| formula | system | method | remark | result |
|---|---|---|---|---|
| α-cristobalite SiO2(101) slab bearing 4.9 single silanols (≡Si-OH) per square nanometer of surface | band of the skeletal bend at C bonded to three C and Hf (mixed with the C-C stretch of CH3 bonded to C; 4 modes per cell) at the reacting site after the step O-H* + Hf(MeCp)2Me(OMe) → O-Hf(MeCp)2(OMe)* + CH4, cell area 1.6 nm² | PBEsol | not checked against measurements; the product may have lower forms | IR band intensity per simulation cell (electric field along the surface normal) 0.5 km/mol |
| 2×1-reconstructed (100) face of silicon with each row consisting of identically oriented OH–Si–Si–H dimers | band of the O-H stretch of OH bonded to Si (2 modes per cell) at the reacting site before the step O-H* + MoO2Cl2 → O-MoO2Cl* + HCl, cell area 1.2 nm² | rev-vdW-DF2 | not checked against measurements | IR band intensity per simulation cell (electric field along the surface normal) 35 km/mol |
| β-Si3N4(0001) with 6.0 NH2 and 6.0 NH per nm² | band of the rock of NH2 bonded to Si (one mode per cell) at the reacting site after the step N-H* + SiMe2(NMe2)2 → N-SiMe(NMe2)2* + CH4, 1.5 nm² cell | PBEsol | not checked against measurements; the product may have lower forms; rough, from few k-points | sum of the two in-plane components of the infrared intensity per cell 94 km/mol |